Simulation summary

According to r2SCAN + spin-orbit coupling + Boltzmann transport with a constant mean free path, PdLi$_{2}$ (P6/mmm, #191) (at the r2SCAN equilibrium geometry) (remark: the same calculation in r2SCAN missed its lab check; the lattice has imaginary phonons at 295 K in one or more functionals; so anisotropic that a polycrystal's value can lie far from the mean) has an apparent carrier density 1/(e·abs(⟨R$_{H}$⟩)) at 295 K of 2.81 ×10²² cm⁻³ and a Hall mobility at 295 K divided by the mean free path in nm of 1.74 cm2/V·s.
According to PBEsol + Boltzmann transport with a constant mean free path, YAl2Ge2 (P-3m1) (r2SCAN structure) (remark: the same calculation in r2SCAN missed its lab check; so anisotropic that a polycrystal's value can lie far from the mean) has an apparent carrier density 1/(e·abs(⟨R$_{H}$⟩)) at 295 K of 1.17 ×10²² cm⁻³ and a Hall mobility at 295 K divided by the mean free path in nm of 2.98 cm2/V·s.
At the r2SCAN + Boltzmann transport with a constant mean free path level, SnNi$_{2}$P (Pnma, #62) (r2SCAN-optimized geometry with lattice parameters b < c < a) (remark: this method missed its lab check; so anisotropic that a polycrystal's value can lie far from the mean) shows an apparent carrier density 1/(e·abs(⟨R$_{H}$⟩)) at 295 K of 4.74 ×10²² cm⁻³ and a Hall mobility at 295 K divided by the mean free path in nm of 0.860 cm2/V·s.
At the r2SCAN + Boltzmann transport with a constant mean free path level, La$_{4}$B$_{2}$CI$_{5}$ (C2/m, #12) (r2SCAN-optimized geometry with lattice parameters b < c < a) (remark: this method missed its lab check; without dispersion, so weakly bound layers or chains may lie too far apart; so anisotropic that a polycrystal's value can lie far from the mean; numerically unsure, as it hardly conducts in one direction) shows an apparent carrier density 1/(e·abs(⟨R$_{H}$⟩)) at 295 K of 0.0339 ×10²² cm⁻³.
At the r2SCAN + spin-orbit coupling + Boltzmann transport with a constant mean free path level, LiRh3 (Imm2) (r2SCAN structure, axes a < c < b) (remark: the same calculation in r2SCAN missed its lab check; so anisotropic that a polycrystal's value can lie far from the mean) shows an apparent carrier density 1/(e·abs(⟨R$_{H}$⟩)) at 295 K of 6.93 ×10²² cm⁻³ and a Hall mobility at 295 K divided by the mean free path in nm of 1.36 cm2/V·s.
At the LAK + Boltzmann transport with a constant mean free path level, CdAuCa (Pnma, #62) (relaxed using the r2SCAN functional, b the shortest axis and c the longest) (remark: the same calculation in r2SCAN missed its lab check) shows an apparent carrier density 1/(e·abs(⟨R$_{H}$⟩)) at 295 K of 7.54 ×10²² cm⁻³ and a Hall mobility at 295 K divided by the mean free path in nm of 0.489 cm2/V·s.
According to r2SCAN + Boltzmann transport with a constant mean free path, L12 Ir$_{3}$Ti (Pm$\bar{3}$m, #221) (at the r2SCAN equilibrium geometry) (remark: this method missed its lab check) has an apparent carrier density 1/(e·abs(⟨R$_{H}$⟩)) at 295 K of 3.51 ×10²² cm⁻³ and a Hall mobility at 295 K divided by the mean free path in nm of 2.21 cm2/V·s.
At the r2SCAN + spin-orbit coupling + Boltzmann transport with a constant mean free path level, Nb$_{3}$B$_{3}$C (Cmcm, #63) (geometry optimized at the r²SCAN level, axis convention c < a < b) (remark: the same calculation in r2SCAN missed its lab check; so anisotropic that a polycrystal's value can lie far from the mean) shows an apparent carrier density 1/(e·abs(⟨R$_{H}$⟩)) at 295 K of 1.57 ×10²² cm⁻³ and a Hall mobility at 295 K divided by the mean free path in nm of 2.36 cm2/V·s.
According to r2SCAN + Boltzmann transport with a constant mean free path, L21 InAg$_{2}$La (at the r2SCAN equilibrium geometry) (remark: this method missed its lab check; the lattice has imaginary phonons at 295 K in one or more functionals) has an apparent carrier density 1/(e·abs(⟨R$_{H}$⟩)) at 295 K of 1.63 ×10²² cm⁻³ and a Hall mobility at 295 K divided by the mean free path in nm of 2.02 cm2/V·s.
According to r2SCAN + spin-orbit coupling + Boltzmann transport with a constant mean free path, Nb$_{5}$Si$_{3}$ (pentaniobium trisilicide) (I4/mcm, #140) (at the r2SCAN equilibrium geometry) (remark: the same calculation in r2SCAN missed its lab check) has an apparent carrier density 1/(e·abs(⟨R$_{H}$⟩)) at 295 K of 1.23 ×10²² cm⁻³ and a Hall mobility at 295 K divided by the mean free path in nm of 2.80 cm2/V·s.
According to HSE06 + Boltzmann transport with a constant mean free path, Zn$_{2}$Sc (P6$_{3}$/mmc, #194) (at the r2SCAN equilibrium geometry) (remark: the same calculation in r2SCAN missed its lab check) has an apparent carrier density 1/(e·abs(⟨R$_{H}$⟩)) at 295 K of 4.00 ×10²² cm⁻³ and a Hall mobility at 295 K divided by the mean free path in nm of 0.936 cm2/V·s.
According to HSE06 + Boltzmann transport with a constant mean free path, PtLuSi (Pnma, #62) (relaxed using the r2SCAN functional, b the shortest axis and c the longest) (remark: the same calculation in r2SCAN missed its lab check; so anisotropic that a polycrystal's value can lie far from the mean) has an apparent carrier density 1/(e·abs(⟨R$_{H}$⟩)) at 295 K of 2.13 ×10²² cm⁻³ and a Hall mobility at 295 K divided by the mean free path in nm of 1.69 cm2/V·s.
According to LAK + Boltzmann transport with a constant mean free path, B2 ScRh (Pm-3m) (r2SCAN structure) (remark: the same calculation in r2SCAN missed its lab check) has an apparent carrier density 1/(e·abs(⟨R$_{H}$⟩)) at 295 K of 3.35 ×10²² cm⁻³ and a Hall mobility at 295 K divided by the mean free path in nm of 0.959 cm2/V·s.
According to PBEsol + Boltzmann transport with a constant mean free path, RuY$_{3}$ (Pnma, #62) (geometry optimized at the r²SCAN level, axis convention c < a < b) (remark: the same calculation in r2SCAN missed its lab check) has an apparent carrier density 1/(e·abs(⟨R$_{H}$⟩)) at 295 K of 1.95 ×10²² cm⁻³ and a Hall mobility at 295 K divided by the mean free path in nm of 0.908 cm2/V·s.
At the r2SCAN + Boltzmann transport with a constant mean free path level, Sc3Rh5B2 (P4/mbm) (r2SCAN structure) (remark: this method missed its lab check; so anisotropic that a polycrystal's value can lie far from the mean) shows an apparent carrier density 1/(e·abs(⟨R$_{H}$⟩)) at 295 K of 0.606 ×10²² cm⁻³ and a Hall mobility at 295 K divided by the mean free path in nm of 5.87 cm2/V·s.
At the HSE06 + Boltzmann transport with a constant mean free path level, TaSe$_{3}$ (tantalum triselenide) (P2$_{1}$/m, #11) (relaxed using the r2SCAN functional, b the shortest axis and c the longest) (remark: the same calculation in r2SCAN missed its lab check; without dispersion, so weakly bound layers or chains may lie too far apart; its Fermi surface is small, so slight doping could change this greatly; the mean Hall coefficient's sign depends on the scattering that is assumed; so anisotropic that a polycrystal's value can lie far from the mean) shows an apparent carrier density 1/(e·abs(⟨R$_{H}$⟩)) at 295 K of 0.0273 ×10²² cm⁻³ and a Hall mobility at 295 K divided by the mean free path in nm of 3.16 cm2/V·s.
At the LAK + Boltzmann transport with a constant mean free path level, HgPdLa (P$\bar{6}$2m, #189) (at the r2SCAN equilibrium geometry) (remark: the same calculation in r2SCAN missed its lab check) shows an apparent carrier density 1/(e·abs(⟨R$_{H}$⟩)) at 295 K of 14.7 ×10²² cm⁻³ and a Hall mobility at 295 K divided by the mean free path in nm of 0.239 cm2/V·s.
At the r2SCAN + Boltzmann transport with a constant mean free path level, MgAl2 (I41/amd) (r2SCAN structure) (remark: this method missed its lab check; the bands' parts of the mean Hall coefficient nearly cancel, so unequal scattering could change even its sign) shows an apparent carrier density 1/(e·abs(⟨R$_{H}$⟩)) at 295 K of 36.5 ×10²² cm⁻³ and a Hall mobility at 295 K divided by the mean free path in nm of 0.225 cm2/V·s.
At the LAK + Boltzmann transport with a constant mean free path level, Co$_{2}$CaSi$_{2}$ (I4/mmm, #139) (at the r2SCAN equilibrium geometry) (remark: the same calculation in r2SCAN missed its lab check) shows an apparent carrier density 1/(e·abs(⟨R$_{H}$⟩)) at 295 K of 12.2 ×10²² cm⁻³ and a Hall mobility at 295 K divided by the mean free path in nm of 0.313 cm2/V·s.
At the r2SCAN + Boltzmann transport with a constant mean free path level, Pt$_{3}$Ca$_{5}$ (I4/mcm, #140) (at the r2SCAN equilibrium geometry) (remark: this method missed its lab check; the bands' parts of the mean Hall coefficient nearly cancel, so unequal scattering could change even its sign) shows an apparent carrier density 1/(e·abs(⟨R$_{H}$⟩)) at 295 K of 10.5 ×10²² cm⁻³ and a Hall mobility at 295 K divided by the mean free path in nm of 0.174 cm2/V·s.
At the PBEsol + Boltzmann transport with a constant mean free path level, MoSi2-type ZnTi$_{2}$ (at the r2SCAN equilibrium geometry) (remark: the same calculation in r2SCAN missed its lab check) shows an apparent carrier density 1/(e·abs(⟨R$_{H}$⟩)) at 295 K of 6.43 ×10²² cm⁻³ and a Hall mobility at 295 K divided by the mean free path in nm of 0.927 cm2/V·s.
At the LAK + Boltzmann transport with a constant mean free path level, SnAu$_{2}$Y$_{2}$ (P4$_{2}$/mnm, #136) (at the r2SCAN equilibrium geometry) (remark: the same calculation in r2SCAN missed its lab check; so anisotropic that a polycrystal's value can lie far from the mean) shows an apparent carrier density 1/(e·abs(⟨R$_{H}$⟩)) at 295 K of 2.36 ×10²² cm⁻³ and a Hall mobility at 295 K divided by the mean free path in nm of 0.979 cm2/V·s.
According to r2SCAN + spin-orbit coupling + Boltzmann transport with a constant mean free path, HfRuP (P-62m) (r2SCAN structure) (remark: the same calculation in r2SCAN missed its lab check; so anisotropic that a polycrystal's value can lie far from the mean) has an apparent carrier density 1/(e·abs(⟨R$_{H}$⟩)) at 295 K of 0.907 ×10²² cm⁻³ and a Hall mobility at 295 K divided by the mean free path in nm of 4.17 cm2/V·s.
At the HSE06 + Boltzmann transport with a constant mean free path level, BiSnK$_{2}$ (Pbcm, #57) (geometry optimized at the r²SCAN level, axis convention c < a < b) (remark: the same calculation in r2SCAN missed its lab check; without dispersion, so weakly bound layers or chains may lie too far apart; this method found a gap on its coarse mesh, which may be false; so anisotropic that a polycrystal's value can lie far from the mean; numerically unsure, as it hardly conducts in one direction) shows an apparent carrier density 1/(e·abs(⟨R$_{H}$⟩)) at 295 K of 0.0207 ×10²² cm⁻³.